DFT results

r2SCAN+rVV10 run on unsupported 8-cation-layer (011) slab cleaved from ferroelectric o-Hf0.5Zr0.5O2 (Pca21), polar axis c, Hf and Zr in alternate planes, at -3% biaxial strain, with 1 × (OH⁻ added on the positive face and H⁺ added on the negative face) per 35 Å² cell (remark: not checked against measurements; sensitive to the arrangement of H; the k-mesh can miss a band edge) finished: IE (positive polar face) = 6.71 eV, ionisation potential at the negatively polarised face = 5.81 eV, electron affinity (EA) on the face with positive polarisation charge = 2.80 eV, E_vac − E_CBM at the negative polar face = 1.89 eV, theoretical bandgap (counting any surface states) = 3.9 eV
r2SCAN+rVV10 run on vacuum-separated ZrO2 (111) slab containing 2 cation layers and constructed from the monoclinic structure (space group P21/c), in-plane lattice relaxed, with areas as cut, bare (remark: not checked against measurements; the film left that phase as it relaxed, and what it became depends on the search; the k-mesh can miss a band edge) finished: E_vac − E_VBM averaged over both surfaces = 7.77 eV, electron affinity averaged over both surfaces = 3.19 eV, theoretical bandgap (counting any surface states) = 4.6 eV